DFT results

the gas-phase dissociative electron attachment e⁻ + Rh(acac)(chd) → Rh(chd)⁻ + acac (acac: acetylacetonato, chd: 1,3-cyclohexadiene) was studied in B2GP-PLYP-D3(BJ)//ωB97X-D3(BJ) (remark: not checked against measurements; spin-contaminated), where its 0 K thermochemical limit for the reaction equals 4.52 eV. S in place of one Mo atom 3.0 Å below the Mo(100) surface was studied in RPBE on rescaled rev-vdW-DF2 geometries (remark: the same calculation in rev-vdW-DF2 missed its lab check on pure metals), where its substitution energy of S for Mo (S referenced to gas-phase H₂S minus H₂, Mo to solid Mo) equals 1.42 eV and its energy of the impurity at this site relative to the same kind of site 4.6 Å deep (negative means more stable here) equals -0.77 eV. A substitutional Si impurity at the Al site in α-Al₂O₃ (R3̄c, #167) (charge +1, no free-carrier scattering, 1e20 defects/cm³) was studied in HSE06 (partly with r²SCAN force constants) + T-matrix and Boltzmann transport (remark: the same calculation in r2SCAN missed its lab check on dopants that give free carriers), where its mean phonon-defect scattering rate at 2 THz (mass perturbation only) equals 0.00012 ns⁻¹, its mean phonon-defect scattering rate at 3 THz (mass perturbation only) equals 0.00068 ns⁻¹, its mean phonon-defect scattering rate at 4 THz (mass perturbation only) equals 0.0024 ns⁻¹, its mean phonon-defect scattering rate at 6 THz (mass perturbation only) equals 0.020 ns⁻¹, its mean phonon-defect scattering rate at 8 THz (mass perturbation only) equals 0.13 ns⁻¹ and its mean phonon-defect scattering rate at 12 THz (mass perturbation only) equals 0.19 ns⁻¹. Within r²SCAN+rVV10, a surface Ge atom (bonded to 3 Ge, and to In of the adsorbate; 0.3 Å below the adsorbate-free surface's top heavy atom) beside reacted InMe3 (split into C2H6In (on Ge) and CH3 (on Ge)) on adsorbate-free Ge(100) with buckled Ge-Ge dimers in a p(2×2) arrangement (coverage 0.78 per nm²) (remark: other products may be lower) is found to have a shortest Ge–Ge bond of 2.46 Å, a longest Ge-Ge bond distance of 2.52 Å and a d(Ge–In_ads) of 2.60 Å. the reactant complex of the gas-phase reaction NH3 + Si(O)(OSiH3)2 → Si(OH)(NH2)(OSiH3)2 (singlet; second reactant: a molecular model of a silanone, which is an Si=O; surface modeled: silica) was studied in PW6B95-D3(BJ)//ωB97X-D3(BJ) (remark: not checked against measurements), where its enthalpy relative to the separated reactants at 298 K equals -131.6 kJ/mol. nitrogen substituting for oxygen in amorphous indium zinc oxide with In:Zn = 1:1 (at an O site originally bonded to Zn at 1.97 Å, In at 2.17 Å, In at 2.17 Å, In at 2.22 Å) was studied in DD-PBE0 (remark: a learned potential made the glass; not checked against measurements, and a related check on crystals missed; one site in one model), where its transition level ε(-1/+1) measured down from the CBM equals 0.80 eV and its transition level ε(-1/+1) measured from the VBM equals 1.73 eV. Within transition-state theory on optB88-vdW//r²SCAN+rVV10, the reaction Hf(NMe2)4 → Hf(NMe2)3* + NMe2* (Hf(NMe2)4 = tetrakis(dimethylamido)hafnium) at a full inhibitor layer of aniline (bound by aniline → C6H6N* + ½ H2; 4.3 per nm²) on bare NiAl(110) (0.92 nm² cell, gas at 10 Pa) (remark: not checked against measurements; from a constrained structure, not a true saddle; its electronic state is in doubt; the inhibitors move aside, over an unknown barrier; with estimated vibrations) is found to have a log10 of the first-order rate constant for reaction of the adsorbed species, in s⁻¹, at 250 °C of -38.5. Within r²SCAN+rVV10, a surface Ni atom (bonded to H and 4 Si, and to B of the adsorbate; 0.3 Å above the adsorbate-free surface's top heavy atom; one of 2 alike) beside intact adsorbed B2H6 on clean NiSi(010) surface (indexed in Pnma with b as the shortest axis) (coverage 0.89 per nm²) (remark: the thin slab distorts; the surface is metastable, as it has a lower form; at best metastable, as a reacted form is lower; a bond of the surface opens) is found to have an interatomic distance between bonded Ni and H atoms of 1.60 Å, a shortest Ni–Si bond length of 2.28 Å, a distance from Ni to its farthest bonded Si neighbor of 2.37 Å and a d(Ni–B_ads) of 2.20 Å.